Calculated properties

r2SCAN meta-GGA gives Fe3Se8 (R-3) a calculated band gap of 0.00 eV. HSE06+D3 gives CaUO2(SeO3)2 (P-1) a calculated minimum direct energy gap of 3.82 eV, a mass density of 5.25 g/cm³ and an E_hull (compound itself excluded from the hull) of -16 meV/atom. r2SCAN+U+rVV10 predicts that FeN3O3Cl (P63mc) has a mass density of 2.29 g/cm³ and an E_hull (compound itself excluded from the hull) of 497 meV/atom. perturbation theory (r2SCAN) predicts that ordered Mg0.8Zn0.2Se (R3m) has a high-frequency dielectric constant used as input to AMSET of 4.6.